Calculated properties

r2SCAN meta-GGA gives M-TaYO₄ an energy relative to the P4̄m2 phase of -233.2 meV/atom. DFT (PBE) predicts that ScTaO4 (C2/c) has an energy relative to the P4̄m2 phase of -90.79 meV/atom. PBEsol+U gives HfTiO4 (I41/a) an energy relative to the P4̄m2 phase of -94.56 meV/atom. DFT (PBE) predicts that the hafnium tin oxide HfSnO₄ (#14) (remark: doubtful: it includes the strain energy of another functional's geometry) has an energy relative to the P4̄m2 phase of -53.05 meV/atom. DFT (PBEsol) predicts that HfZrO4 (Cmmm) has an energy relative to the P4̄m2 phase of 34.22 meV/atom. DFT (PBE) predicts that the lutetium tantalum oxide LuTaO₄ (#13) has an energy relative to the P4̄m2 phase of -202.2 meV/atom.